Calculations on a (100)-oriented surface of monoclinic Pd₂NiF₈ in C2/m, #12 (4.5 Å film) with LDA+SOC (remark: not the ground state; doubtful) yield a work function of 7.5 eV.
With mTASK, we obtain for a (110)-oriented surface of orthorhombic RhSn₄ in Ccce, #68 (11.1 Å film) a work function of 3.9 eV.
With vdW-DF, we obtain for a (110) film of GaSnBi (about 12 Å thick, with Al for the outermost Ga) a work function of 3.9 eV.
With rev-vdW-DF2, we obtain for a film with its surfaces parallel to the (010) planes of Nb₂C (niobium hemicarbide) (about 8 Å thick, with V for the outermost Nb) a work function of 4.0 eV.
With PBEsol, we obtain for the (110) surface of VPd3Cu2 in P4/mmm (11.6 Å film) a work function of 4.9 eV.
With PBEsol, we obtain for the (10-11) surface of SrLa2 in P-3m1 (15.5 Å film) a work function of 2.7 eV.
Calculations on a (001)-oriented surface of tetragonal Nb₂Ru in I4/mmm, #139 (14.4 Å film) with optB88-vdW yield a work function of 4.2 eV.
With HSE06, we obtain for a (001)-oriented surface of orthorhombic Zr₃CoGe₂ in Pnma, #62 (5.2 Å film) a work function of 3.8 eV.
Calculations on a film with its surfaces parallel to the (100) planes of SrMg₂Ir₂ (about 11 Å thick (on the ordered crystal's own axes), with Ru for the outermost Ir) with r2SCAN yield a work function of 3.7 eV.
With PBEsol, we obtain for the (110) surface of SrLaCoH6 in F-43m (7.7 Å film) a work function of 2.8 eV.
With HSE12s, we obtain for a (100)-oriented surface of tetragonal YIr₂GaSi in P4/nmm, #129 (8.1 Å film) a work function of 4.2 eV.
Calculations on the (10-11) surface of Au6AgSn8 in R-3 (13.1 Å film) with rev-vdW-DF2 yield a work function of 4.5 eV.
With r2SCAN, we obtain for a film with its surfaces parallel to the (110) planes of Fe₄CoAl (about 8 Å thick, with In for the outermost Al) a work function of 4.6 eV.
Calculations on the (001) surface of MgLa2 in Cmcm (14.3 Å film) with vdW-DF (remark: doubtful: the cells may differ in a second way, such as a distortion that only some of them made, so their differences needn't come from the stated change) yield a work function of 2.3 eV.
Calculations on a (101̄0)-oriented surface of rhombohedral Bi₂AsTe in R3̄m, #166 (6.5 Å film) with r2SCAN+SOC yield a work function of 4.5 eV.
With HSE06, we obtain for a (110)-oriented surface of monoclinic Y₄CoPd in C2/c, #15 (12.7 Å film) a work function of 3.2 eV.
Calculations on a (100)-oriented surface of orthorhombic Hf₂ZrN in Cmmm, #65 (7.2 Å film) with HSE06 yield a work function of 4.0 eV.
With HSE06, we obtain for a (010)-oriented surface of monoclinic Au₃Sn₂Bi in P2₁/m, #11 (4.2 Å film) a work function of 4.3 eV.
With MS1, we obtain for the (11-20) surface of HfAuAl in P-6m2 (4.4 Å film) a work function of 4.4 eV.
Calculations on a film with its surfaces parallel to the (001) planes of HfAg (about 13 Å thick) with HSE06 yield a work function of 4.4 eV.
With rev-vdW-DF2, we obtain for a two-dimensional structure of monoclinic NbW₂S₄Te₂ in Cm, #8 (1 layer) a work function of 5.4 eV.
With r2SCAN+D3(BJ)-ATM, we obtain for a (010)-oriented surface of monoclinic NbVC in C2/m, #12 (4.5 Å film) a work function of 3.5 eV.
Calculations on a (110)-oriented surface of tetragonal Fe₂Al in I4₁/amd, #141 (5.0 Å film) with HSE06 yield a work function of 4.0 eV.
Calculations on a (112̄0)-oriented surface of rhombohedral CoPd₂Ni in R3m, #160 (5.3 Å film) with LDA yield a work function of 4.8 eV.
With LDA, we obtain for the (010) surface of Sc6GeSe2S3 in C2/m (5.6 Å film) a work function of 3.4 eV.
With PBEsol, we obtain for a (101̄0)-oriented surface of hexagonal Mg₂Rh in P6̄2m, #189 (19.4 Å film) a work function of 3.8 eV.
Calculations on a (100)-oriented surface of tetragonal W₂CoPt in I4/mmm, #139 (9.4 Å film) with BLYP yield a work function of 4.2 eV.
Calculations on the (100) surface of Fe2MnGeN in I4/mcm (7.7 Å film) with PBEsol (remark: not the ground state; doubtful) yield a work function of 4.2 eV.
Calculations on the (110) surface of Mg3ZnAl in C2/m (16.7 Å film) with r2SCAN yield a work function of 3.8 eV.
Calculations on a (001)-oriented surface of tetragonal Mg₂PdSn₂ in I4₁/amd, #141 (19.6 Å film) with HISS yield a work function of 4.1 eV.
With HSE06, we obtain for the (11-20) surface of Sr2PdGa3 in P-6m2 (6.5 Å film) (remark: doubtful) a work function of 3.5 eV.
With r2SCAN, we obtain for a (101̄0)-oriented surface of trigonal In₃Sb₂ in P3̄m1, #164 (8.5 Å film) (remark: doubtful) a work function of 4.4 eV.